DFT results

## otherwise bare Si(001)-2×1, band of the Si-H stretch of SiH bonded to three Si (one mode per cell) at the reacting site before the step Cl* + H* → HCl(g) (at the two atoms of one dimer (Si-Cl and Si-H)), cell area 2.4 nm²
r²SCAN+rVV10 results
mean length of the stretching bonds: 1.490 Å
Cartesian force constant between the bond's two atoms (along the bond): 16.4 eV/Å²

## SiO2 on Si(001) (model 3), Si dangling bond (backed by three Si, a centre of the Pb family) with B in place of the Si near the interface, 0.9 Å into the Si from interface 1
r2SCAN results
remark: one site in one model; shallow levels aren't counted
stable charge across the gap of Si: 0.00 e

## 4H-CSi, nearest-neighbor O_C–Oᵢ pair, 4H polytype, charge +1, spin 1/2, on the hexagonal site of C, about Cs symmetry, nucleus: Si with 3 C at 1.87 to 1.89 Å, with the most spin
HSE06 results
remark: this charge is never the stable one
net spin on the atom (in its Voronoi cell): 0.470 electrons
net s spin on the atom (in its PAW sphere): 0.054 electrons
net p spin on the atom (in its PAW sphere): 0.183 electrons
net d spin on the atom (in its PAW sphere): 0.004 electrons

## gas-phase dissociative electron attachment e⁻ + Ge(OMe)4 → Ge(OMe)3 + OCH3⁻
PBE0-D3(BJ)//ωB97X-D3(BJ) results
remark: not checked against measurements
thermochemical threshold energy at 0 K: 2.24 eV

## gas-phase dissociation HfF4(PMe3) → HfF4 + PMe3
r²SCAN-D4//ωB97X-D3(BJ) results
remark: not checked against measurements
bond dissociation energy at 0 K: 0.93 eV

## polar orthorhombic (Pca21) HfO₂ with Zr on 25% of the cation sites, zero stress, one Hf₂₄Zr₈O₆₄ special quasirandom structure (SQS)
r2SCAN results
lattice constant a: 5.257 Å
lattice constant b: 5.040 Å
lattice constant c: 5.069 Å

## wurtzite GaN with Ca on 12.5% of the cation sites and Zr on 12.5% of the cation sites, stress-free, one quasi-random Ga36Ca6Zr6N48 cell, uniform polarization reversal through the layered hexagonal structure
r²SCAN+rVV10 results
mean travel of the anions relative to the cations: 1.211 Å
effective charge of an anion over its travel: -3.03 e

## a-Ga₂O₃, O atom (bonded to 3 Ga at 1.83 to 2.07 Å), melt-quench model no. 3, without defects
HSE06 on r²SCAN geometries results
remark: such values missed their lab check; a learned potential made the glass
quadrupole coupling C_Q of ¹⁷O: 4.39 MHz

## M-phase (P21/c) ZrO₂ (110) film with 8 layers of metal ions and vacuum on both sides, with 4 adsorbed H₂O per face in a 39 Å² surface unit cell
r²SCAN+rVV10 results
remark: not checked against measurements
spacing between cation layers 1 and 2 (counted from the surface, mean of both faces): 1.558 Å
spacing between cation layers 2 and 3 (counted from the surface, mean of both faces): 2.088 Å
spacing between cation layers 3 and 4 (counted from the surface, mean of both faces): 1.546 Å
spacing between cation layers 4 and 5 (counted from the surface, mean of both faces): 2.104 Å

## gas-phase reaction Si(NMe2)(OH)3 → Si(OH)3 + NMe2
ωB97M(2)//PBE0-D3(BJ) results
remark: not checked against measurements
bond dissociation enthalpy at 298 K: 432.3 kJ/mol

## gaseous RuCl2(OH), name: dichloro(hydroxo)ruthenium
ωB97M-V//ωB97X-D3(BJ) results
remark: not checked against measurements
anion vertical detachment energy: 3.77 eV

## elementary step Mo(CH₃)Br₃* + H* → MoBr₃* + CH₄* on Mo(110)
RPBE//rev-vdW-DF2 results
remark: the path may rise further; only an estimate, as no saddle converged; a reactant or product has no intact minimum
activation barrier from the separately adsorbed reactants: 0.90 eV

## reaction Co(iPr-dad)2(g) + 2 SiH2I2(g) → CoSi2(s) + 2 CH3CH(CH3)NCCHNC(CH3)CH3(g) + 4 H2(g) + 4 I(g), iPr-dad: 1,4-diisopropyl-1,4-diazabutadiene
optB88-vdW//rev-vdW-DF2 results
remark: this method missed its lab check, putting depositions too far uphill
electronic reaction energy: 9.39 eV
reaction free energy with each gas at 1 bar (200 °C): 4.58 eV
reaction free energy with each gas at 1 bar (300 °C): 3.69 eV
reaction free energy with each gas at 1 bar (400 °C): 2.80 eV

## clean Co(0001), band of the S-C stretch of CH2 bonded to C and S (mixed with the skeletal bend at CH2 bonded to C and S; one mode per cell) at the reacting site after the step EtSH → SEt* + H* (EtSH dissociates at a bond to H), cell area 0.8 nm²
PBEsol results
remark: not checked against measurements; the product may have lower forms
infrared intensity (per cell, field normal to the surface): 0.8 km/mol

## octafluorocyclobutane adsorbed on bare α-quartz SiO2(0001), closed by siloxane bridges, coverage 0.70 per nm², intact
r²SCAN+rVV10 results
deformation energy of the surface: 0.00 eV
deformation energy of the adsorbate: 0.01 eV
interaction energy of the deformed adsorbate and surface: -0.35 eV
nonlocal dispersion term of the adsorption energy: -0.25 eV

## gas-phase dissociative ionization e⁻ + CuH(acac) → CuH + acac⁺ (rearranged) + 2 e⁻, acac: acetylacetonato
PBE0-D3(BJ)//ωB97X-D3(BJ) results
remark: not checked against measurements
thermochemical threshold energy at 0 K: 10.99 eV

## bare α-Al2O3(0001), C atom (bonded to 3 H and C) of intact adsorbed EtOH, coverage 0.73 per nm²
PBEsol ΔSCF on r²SCAN+rVV10 geometries results
remark: not checked against measurements
core-level C 1s binding-energy shift (relative to C bonded to 3 H and C in gaseous EtOH): -0.27 eV

## La_Si in the TiN(001)/a-SiO₂/TiN(001) stack with 1.7 excess O per nm², d = 2.9 Å from the electrode's outermost plane, interface 1, 1 N + 3 O coordination, 8.6×10¹³ cm^-2
PBEsol results
remark: one site in one model; the defect moves or rebonds away from this site; not checked against measurements
formation energy at the electrode's Fermi level (against double hcp La and Si): -1.61 eV

## gaseous TiCpBr3, name: tribromo(cyclopentadienyl)titanium
ωB97M-V//ωB97X-D3(BJ) results
change in the cation's energy on relaxing from the neutral's geometry: -0.19 eV
change in the anion's energy on relaxing from the neutral's geometry: -0.44 eV

## gaseous MoHF2⁺, triplet, cation of: difluorohydridomolybdenum
ωB97X-D3(BJ) results
Hirshfeld charge on the Mo atom: 1.21 e
Hirshfeld charge on the H atom: -0.01 e
Hirshfeld charge on each F atom: -0.10 e
Hirshfeld spin population on the Mo atom: 1.94
Hirshfeld spin population on the H atom: 0.03
Hirshfeld spin population on each F atom: 0.01

## gaseous FeCpCl(CO)2⁻, doublet, anion of: dicarbonylchloro(cyclopentadienyl)iron
PBE0-D3(BJ)//ωB97X-D3(BJ) results
electronic energy of the quartet relative to the doublet: 0.20 eV

## gaseous AsCl2(NHMe), name: dichloro(methylamino)arsine
ωB97X-D3(BJ) results
zero-point energy: 1.574 eV

## SiH₂I₂ adsorbed on the clean RuAl(110) surface, associative (non-dissociative) adsorption at 1.00 nm⁻²
rev-vdW-DF2 results
remark: at best metastable, as a reacted form is lower in r2SCAN+rVV10
shortest bond from adsorbate I to surface Ru: 2.71 Å

## hydroxylated m-HfO₂(1̄11) with terminal and bridging OH coverages of 2.3 and 2.3 nm⁻², N atom (bonded to 3 C; one of 2 alike) of intact adsorbed 1,3-dimethylimidazol-2-ylidene, adsorbed at an areal density of 0.76/nm²
r²SCAN ΔSCF on r²SCAN+rVV10 geometries results
remark: its lab check passed, but had no case like this
core-level N 1s binding energy (from the vacuum level of the adsorbate-free surface, calibrated to one measured line): 406.30 eV